formula & system & functional & remark & +4/-1 CTL referenced to the VBM of amorphous InGaZnO4 [eV] \\
\hline
oxygen vacancy with incorporated nitrogen near the interface of amorphous SiO2 on amorphous InGaZnO4, model 2 & 6.6 angstroms inside the InGaZnO4 (amorphous) from interface 1 & r2SCAN meta-GGA & one site in one model; the glass itself may hold the carrier; includes a wider rearrangement of the stack; an unsure charge correction; the same calculation in HSE06 missed its lab check & 0.75 \\